Computed values

SiGeN4 (P21/c) by MS1 (remark: doubtful: it includes the strain energy of another functional's geometry) -> mixing energy relative to SiN2 and GeN2 in the Pa-3 structure 14.52 meV/atom